According to RPBE//r2SCAN+rVV10, the reaction MoO2Cl2 → MoO2Cl* + Cl* (dissociative adsorption) on clean (111) surface of Ni (A = 0.83 nm² per surface cell) (remark: not checked against measurements) has a reaction energy (from the separated reactants to the product) of -0.36 eV and a reaction energy (from the separated reactants to the product, at the best site found) of -0.78 eV.